{"compound": "Ta4Sr3O12", "space_group": "Im-3", "system": "neutral V_O center, 38-atom supercell", "method": "HSE", "density of states within about 0.4 eV of the Fermi level [states/eV per atom]": 0.168}
{"compound": "V5S8", "space_group": "C2/m", "system": "Mg_V center (site 1 of 3), site fraction 1/10", "method": "PBEsol+DMFT", "largest lasting moment of a d shell in the paramagnet [μB]": 1.917, "largest instantaneous moment of a d shell [μB]": 2.380}